Compound, Symmetry, Case, Functional, Remark, Result, lab value
NiCoSi4(11-20) surface, "R-3m, #166", 3.8 Å thin film, PBE, doubtful, density of states within about 0.2 eV of the Fermi level 0.506 states/eV per atom, -
VTa2C3(110) surface, "I4/mmm, #139", 6.6 Å thin film, PBE, -, work function 3.66 eV, -
In2SeS, "C2/m, #12", "2D slab, 1 ML", PBE0@PBE, -, ionization energy 6.38 eV, -
PtAg3, Pm-3m, "(111) surface, 6.9 Å film", PBEsol, -, work function 5.03 eV, -
MoTaN2, "P-3m1, #164", "neutral N vacancy (VN) (site 2 of 2), 32-atom simulation cell", PBE, -, mean outward shift of the defect site's first shell of neighbours 0.035 Å; largest shift of a host atom 0.054 Å, -
zincblende BeSe, -, -, PBE, -, lattice constant a 5.185 Å; density 4.193 g/cm³; mean distance to the nearest neighbour 2.245 Å; mean distance from Se to its 4 nearest neighbours 2.245 Å, "a = 5.139 Å (sphalerite, 298 K), density 4.315 g/cm³ (sphalerite)"
Sb4SeTe5, "P-1, #2", -, PBE0, -, calculated widest gap near the Fermi level 0.964 eV; calculated gap between filled and empty levels 0.964 eV, -
GeCSi4(110) surface, "P-1, #2", 13.8 Å thin film, PBEsol, -, surface energy 1.94 J/m², -
AlIn3Ga2As6, P1, -, PBEsol, -, energy of mixing from In2GaAs3 and Al2GaAs3 in the Cc structure 5.187 meV/atom, -
Cs2BrCl(11-20) surface, "R-3m, #166", 5.0 Å thin film, PBEsol, -, electron affinity 1.27 eV, -
PtPd3Ni2Si3, Amm2, -, MACE-MPA-0 (machine-learned potential), -, volume 13.4 Å³ per atom, -
Sn2TaSe6, "P-3m1, #164", "Sc substitutional on Sn (ScSn), 1 out of 8", PET-MAD-S 1.6 (machine-learned potential), doubtful: it includes the strain energy of another functional's geometry, substitution energy -3.08 eV, -
Ge3Si5, "Amm2, #38", "neutral Si vacancy (VSi) (next to 2 Ge and 2 Si), 32-atom supercell, Ge-rich conditions", optB88-vdW, doubtful: it includes the strain energy of another functional's geometry, formation energy 2.85 eV, -
HfSiC2(11-20) surface, "R3m, #160", 9.9 Å thin film, MACE-MPA-0+D3(BJ) (machine-learned potential), -, surface energy 1.16 J/m², -
W2MoN3, Amm2, "neutral W vacancy (site 2 of 2), 30-atom cell", r2SCAN, "doubtful: the average over energy may be far from the value at the Fermi level itself, and can even change the other way", density of states within about 0.4 eV of the Fermi level 0.449 states/eV per atom, -
GeSi2N4, "P21/m, #11", -, LDA, -, lattice constant a 7.689 Å; lattice constant b 2.947 Å; lattice constant c 7.720 Å, -
α-Bi2Mg3, -, "Ag substitutional on Mg (AgMg) (6-fold site), 1 out of 18", PBEsol, -, lattice constant a 4.668 Å; lattice constant c 7.254 Å; mean distance from the doped site to its 6 nearest neighbours 3.118 Å; change in volume per atom -0.560 %, -
Ga7PAs4Sb2, Cm, -, r2SCAN, -, lattice constant a 7.071 Å; lattice constant b 4.082 Å; lattice constant c 23.48 Å, -
Lu2S3, R-3c, "(0001) surface, 6.0 Å film", PBE, -, electron affinity 2.87 eV, -
Si7Ge, P-43m, "Ga substituting for Ge, 1 in 4", PBEsol, doubtful, substitution energy 0.49 eV, -
NbP, I41md, "(110) surface, 14.2 Å film", PBE, doubtful: the gap is so narrow that the bands may be crossed or inverted, calculated smallest direct gap 0.137 eV, -
tetragonal InTe(101) surface, -, 5.5 Å thin film, PBE, -, ionization energy 4.63 eV, -
In4Al2PSb5, P3m1, "neutral P-on-In antisite (site 3 of 4), 36-atom cell", PBEsol, -, mean outward shift of the defect site's first shell of neighbours -0.097 Å; largest shift of a host atom 0.130 Å, -
BiSbSe3, R3m, "sheet, 3 layers", PET-OMAD-S+D3(BJ) (machine-learned potential), -, cleavage energy 0.68 J/m², -